DFT results

Within r2SCAN+rVV10, melt-quenched amorphous Hf₀.₃₉La₀.₃₁Zr₀.₃O₀.₉₆₁N₀.₅₈₉ (remark: a learned potential made the glass) is found to have a dens. of 7.345 g cm⁻³, an elastic modulus of 114.968 GPa, an average coordination number of the cations of 5.975, an average bond length of 2.259 Å and a formation energy per atom of -2.908 eV/atom.
a-Zr₆₇Pt₃₃ was studied in DFT (r2SCAN) (remark: a learned potential made the glass), where its dens. equals 10.108 g cm⁻³, its average coordination number equals 12.22, its average bond length equals 3.083 Å and its formation energy per atom equals -0.696 eV/atom.
a-Fe₆₇B₂₈C₅ was studied in DFT (r2SCAN) (remark: a learned potential made the glass), where its mass density ρm equals 7.08 g cm⁻³.
Within a learned potential, melt-quenched amorphous 77.3SiO₂·12.9Al₂O₃·9.8Ta₂O₅ is found to have a dens. of 3.048 g cm⁻³, an atom density of 65.065 atoms/nm³ and an average coordination number of the cations of 4.168.
melt-quenched amorphous 51HfO₂·27TiO₂·22SiO₂ was studied in r2SCAN+rVV10 (remark: a learned potential made the glass), where its mass density ρm equals 6.43 g cm⁻³.
Within r2SCAN+rVV10, melt-quenched amorphous 44.9In₂O₃·26.1GeO₂·18.8SnO₂·10.1ZnO (remark: a learned potential made the glass) is found to have a mass density ρm of 6.36 g cm⁻³.
Within r2SCAN+rVV10, melt-quenched amorphous Ge₃₄Te₃₉Se₂₇ (remark: a learned potential made the glass) is found to have a dens. of 4.937 g cm⁻³, an elastic modulus of 20.016 GPa, an average coordination number of 2.700, an average bond length of 2.552 Å and a formation energy per atom of -0.044 eV/atom.
amorphous La32Lu30Al20Hf18 oxide was studied in r2SCAN+rVV10 (remark: a learned potential made the glass), where its mass density ρm equals 7.28 g cm⁻³.
amorphous Ge32Se25Te24S19 was studied in r2SCAN+rVV10 (remark: a learned potential made the glass), where its dens. equals 4.292 g cm⁻³, its elastic modulus equals 17.864 GPa, its average coordination number equals 2.657, its average bond length equals 2.432 Å and its formation energy per atom equals -0.132 eV/atom.
Within r2SCAN+rVV10, melt-quenched amorphous 39.9Nb₂O₅·55.1SiO₂·5.1Bi₂O₃ (remark: a learned potential made the glass) is found to have a dens. of 3.785 g cm⁻³, an elastic modulus of 58.542 GPa, an average coordination number of the cations of 4.829, an average bond length of 1.862 Å and a formation energy per atom of -2.797 eV/atom.
Within a learned potential, melt-quenched amorphous Mg₀.₄Si₀.₃₆La₀.₂₄O₀.₉₆₉N₀.₃₄₁ is found to have a dens. of 3.999 g cm⁻³, an atom density of 75.735 atoms/nm³ and an average coordination number of the cations of 5.018.
Within r2SCAN+rVV10, melt-quenched amorphous Si₀.₇₈Al₀.₂₂O₀.₇₇₄N₀.₇₄₄ (remark: a learned potential made the glass) is found to have a dens. of 2.826 g cm⁻³, an elastic modulus of 168.093 GPa, an average coordination number of the cations of 4.047, an average bond length of 1.724 Å and a formation energy per atom of -1.983 eV/atom.
Within r2SCAN+rVV10, melt-quenched amorphous Ge₅Si₁₄Se₈₁ (remark: a learned potential made the glass) is found to have a mass density ρm of 3.86 g cm⁻³.
Within r2SCAN+rVV10, melt-quenched amorphous 43.2Ta₂O₅·26.3Al₂O₃·30.5ZrO₂ (remark: a learned potential made the glass) is found to have a mass density ρm of 6.26 g cm⁻³.
Within r2SCAN+rVV10, amorphous Al78Y22 oxide (remark: a learned potential made the glass) is found to have a dens. of 3.611 g cm⁻³, an elastic modulus of 128.782 GPa, an average coordination number of the cations of 4.879, an average bond length of 1.941 Å and a formation energy per atom of -3.364 eV/atom.
melt-quenched amorphous 73.4SiO₂·26.6La₂O₃ was studied in a learned potential, where its dens. equals 4.140 g cm⁻³, its atom density equals 67.388 atoms/nm³ and its average coordination number of the cations equals 5.326.